{"formula": "single Mg adatom at an A step (with a square microfacet) of Pt(111)", "xc": "r2SCAN+rVV10", "remark": "this method missed its lab check on barriers; the slab's magnetism may be an artefact", "activation energy for adatom hopping on the upper terrace [eV]": 0.132, "barrier to adatom hopping along the ascending step edge, on the lower terrace side [eV]": 0.437, "downhill hopping barrier across the step, from the upper edge [eV]": 0.372, "EES (hopping), descent saddle relative to terrace saddle [eV]": 0.336, "activation energy for step descent via the exchange mechanism, starting at the upper edge [eV]": 0.632, "Ehrlich–Schwoebel barrier for exchange (step-descent saddle energy minus terrace saddle energy) [eV]": 0.596}
{"formula": "single tin adatom at a close-packed step of Rh(100)", "xc": "DFT-PBEsol", "remark": "the same calculation in r2SCAN+rVV10 missed its lab check on barriers", "activation energy for adatom hopping on the upper terrace [eV]": 0.763, "barrier to adatom hopping along the ascending step edge, on the lower terrace side [eV]": 0.512, "downhill hopping barrier across the step, from the upper edge [eV]": 1.109, "EES (hopping), descent saddle relative to terrace saddle [eV]": 0.427, "activation energy for step descent via the exchange mechanism, starting at the upper edge [eV]": 1.416, "Ehrlich–Schwoebel barrier for exchange (step-descent saddle energy minus terrace saddle energy) [eV]": 0.734}
{"formula": "single Co adatom at an A step (with a square microfacet) of Mg(0001)", "xc": "DFT-PBEsol", "remark": "the same calculation in r2SCAN+rVV10 missed its lab check on barriers; the adatom is metastable, as it's lower once it enters or rearranges the surface", "activation energy for adatom hopping on the upper terrace [eV]": 0.069, "barrier to adatom hopping along the ascending step edge, on the lower terrace side [eV]": 0.718, "downhill hopping barrier across the step, from the upper edge [eV]": 0.608, "EES (hopping), descent saddle relative to terrace saddle [eV]": 0.539, "activation energy for step descent via the exchange mechanism, starting at the upper edge [eV]": 0.069, "Ehrlich–Schwoebel barrier for exchange (step-descent saddle energy minus terrace saddle energy) [eV]": 0.000}
{"formula": "single Bi adatom at an A step (with a square microfacet) of Zn(0001)", "xc": "DFT-PBEsol", "remark": "the same calculation in r2SCAN+rVV10 missed its lab check on barriers", "activation energy for adatom hopping on the upper terrace [eV]": 0.096, "barrier to adatom hopping along the ascending step edge, on the lower terrace side [eV]": 0.440, "downhill hopping barrier across the step, from the upper edge [eV]": 0.036, "EES (hopping), descent saddle relative to terrace saddle [eV]": -0.059, "activation energy for step descent via the exchange mechanism, starting at the upper edge [eV]": 0.036, "Ehrlich–Schwoebel barrier for exchange (step-descent saddle energy minus terrace saddle energy) [eV]": -0.059}
{"formula": "single tungsten adatom at a close-packed step of Nb(110)", "xc": "RPBE", "remark": "the same calculation in r2SCAN+rVV10 missed its lab check on barriers; the adatom is metastable, as it's lower once it enters or rearranges the surface; the slab's magnetism may be an artefact", "activation energy for adatom hopping on the upper terrace [eV]": 0.454, "barrier to adatom hopping along the ascending step edge, on the lower terrace side [eV]": 0.490, "downhill hopping barrier across the step, from the upper edge [eV]": 1.851, "EES (hopping), descent saddle relative to terrace saddle [eV]": 1.206, "activation energy for step descent via the exchange mechanism, starting at the upper edge [eV]": 0.175, "Ehrlich–Schwoebel barrier for exchange (step-descent saddle energy minus terrace saddle energy) [eV]": -0.469}
{"formula": "single Co atom adsorbed at the B step edge (triangular microfacet) of Ni(111)", "xc": "r2SCAN+rVV10", "remark": "this method missed its lab check on barriers; the adatom is metastable, as it's lower once it enters or rearranges the surface", "activation energy for adatom hopping on the upper terrace [eV]": 0.078, "downhill hopping barrier across the step, from the upper edge [eV]": 0.743, "EES (hopping), descent saddle relative to terrace saddle [eV]": 0.663, "activation energy for step descent via the exchange mechanism, starting at the upper edge [eV]": 0.315, "Ehrlich–Schwoebel barrier for exchange (step-descent saddle energy minus terrace saddle energy) [eV]": 0.236}
{"formula": "single Au atom adsorbed at the B step edge (triangular microfacet) of Zr(0001)", "xc": "RPBE", "remark": "the same calculation in r2SCAN+rVV10 missed its lab check on barriers; the program warned about an electronic state; the slab's magnetism may be an artefact", "activation energy for adatom hopping on the upper terrace [eV]": 0.129, "barrier to adatom hopping along the ascending step edge, on the lower terrace side [eV]": 0.291, "downhill hopping barrier across the step, from the upper edge [eV]": 0.513, "EES (hopping), descent saddle relative to terrace saddle [eV]": 0.441, "activation energy for step descent via the exchange mechanism, starting at the upper edge [eV]": 0.479, "Ehrlich–Schwoebel barrier for exchange (step-descent saddle energy minus terrace saddle energy) [eV]": 0.408}
{"formula": "a single Zn adatom at an A step (with a square microfacet) of Cu(111)", "xc": "RPBE", "remark": "the same calculation in r2SCAN+rVV10 missed its lab check on barriers", "activation energy for adatom hopping on the upper terrace [eV]": 0.043, "barrier to adatom hopping along the ascending step edge, on the lower terrace side [eV]": 0.209, "downhill hopping barrier across the step, from the upper edge [eV]": 0.154, "EES (hopping), descent saddle relative to terrace saddle [eV]": 0.092, "activation energy for step descent via the exchange mechanism, starting at the upper edge [eV]": 0.376, "Ehrlich–Schwoebel barrier for exchange (step-descent saddle energy minus terrace saddle energy) [eV]": 0.313}
{"formula": "single iron adatom at a close-packed step of Ir(100)", "xc": "r2SCAN+rVV10", "remark": "this method missed its lab check on barriers", "activation energy for adatom hopping on the upper terrace [eV]": 1.068, "barrier to adatom hopping along the ascending step edge, on the lower terrace side [eV]": 0.774, "downhill hopping barrier across the step, from the upper edge [eV]": 1.362, "EES (hopping), descent saddle relative to terrace saddle [eV]": 0.408, "activation energy for step descent via the exchange mechanism, starting at the upper edge [eV]": 1.662, "Ehrlich–Schwoebel barrier for exchange (step-descent saddle energy minus terrace saddle energy) [eV]": 0.708}
{"formula": "single Ti adatom at an A step (with a square microfacet) of Al(111)", "xc": "r2SCAN+rVV10", "remark": "this method missed its lab check on barriers; the adatom is metastable, as it's lower once it enters or rearranges the surface", "activation energy for adatom hopping on the upper terrace [eV]": 0.137, "barrier to adatom hopping along the ascending step edge, on the lower terrace side [eV]": 0.392, "downhill hopping barrier across the step, from the upper edge [eV]": 0.744, "EES (hopping), descent saddle relative to terrace saddle [eV]": 0.545, "activation energy for step descent via the exchange mechanism, starting at the upper edge [eV]": 0.025, "Ehrlich–Schwoebel barrier for exchange (step-descent saddle energy minus terrace saddle energy) [eV]": -0.174}
{"formula": "single Ni atom adsorbed at the B step edge (triangular microfacet) of Ag(111)", "xc": "r2SCAN+rVV10", "remark": "this method missed its lab check on barriers", "activation energy for adatom hopping on the upper terrace [eV]": 0.066, "barrier to adatom hopping along the ascending step edge, on the lower terrace side [eV]": 0.313, "downhill hopping barrier across the step, from the upper edge [eV]": 0.421, "EES (hopping), descent saddle relative to terrace saddle [eV]": 0.358, "activation energy for step descent via the exchange mechanism, starting at the upper edge [eV]": 0.082, "Ehrlich–Schwoebel barrier for exchange (step-descent saddle energy minus terrace saddle energy) [eV]": 0.020}
{"formula": "single Cu adatom at an A step (with a square microfacet) of Re(0001)", "xc": "RPBE", "remark": "the same calculation in r2SCAN+rVV10 missed its lab check on barriers", "activation energy for adatom hopping on the upper terrace [eV]": 0.150, "barrier to adatom hopping along the ascending step edge, on the lower terrace side [eV]": 0.539, "downhill hopping barrier across the step, from the upper edge [eV]": 0.270, "EES (hopping), descent saddle relative to terrace saddle [eV]": 0.152, "activation energy for step descent via the exchange mechanism, starting at the upper edge [eV]": 0.893, "Ehrlich–Schwoebel barrier for exchange (step-descent saddle energy minus terrace saddle energy) [eV]": 0.775}
{"formula": "single Nb adatom at a close-packed step of fcc Co(100)", "xc": "r2SCAN+rVV10", "remark": "this method missed its lab check on barriers; the adatom is metastable, as it's lower once it enters or rearranges the surface", "activation energy for adatom hopping on the upper terrace [eV]": 0.423, "barrier to adatom hopping along the ascending step edge, on the lower terrace side [eV]": 0.222, "downhill hopping barrier across the step, from the upper edge [eV]": 0.851, "EES (hopping), descent saddle relative to terrace saddle [eV]": 0.450, "activation energy for step descent via the exchange mechanism, starting at the upper edge [eV]": 0.446, "Ehrlich–Schwoebel barrier for exchange (step-descent saddle energy minus terrace saddle energy) [eV]": 0.044}
{"formula": "single Ag adatom at an A step (with a square microfacet) of Hf(0001)", "xc": "RPBE", "remark": "the same calculation in r2SCAN+rVV10 missed its lab check on barriers; the slab's magnetism may be an artefact", "activation energy for adatom hopping on the upper terrace [eV]": 0.128, "downhill hopping barrier across the step, from the upper edge [eV]": 0.425, "EES (hopping), descent saddle relative to terrace saddle [eV]": 0.433, "activation energy for step descent via the exchange mechanism, starting at the upper edge [eV]": 1.180, "Ehrlich–Schwoebel barrier for exchange (step-descent saddle energy minus terrace saddle energy) [eV]": 1.187}